Computed values

Sr2CN2ClBr [Cm] | SevenNet-0 (machine-learned potential) | bulk modulus B_0: 36 GPa
zirconium telluride Zr₃Te [#123], (110) surface plane, 7.8 Å thin film | DFT-r2SCAN | surface formation energy: 1.33 J m-2
Ge₅Si [#4] | HSE12 | calculated band-gap energy: 1.34 eV
Ba₃NF₃(010) slab [#11], 6.0 Å thin film | DFT-r2SCAN | ionization potential: 3.10 eV